Within r2SCAN+rVV10, interstitial Cr (Cr_i) in BiSbTe3 in P2/m (an ordered alloy) is found to have a chromium Bader net charge at a total defect charge of +2 of 0.94 e and a chromium Bader net charge at a total defect charge of +1 of 0.83 e.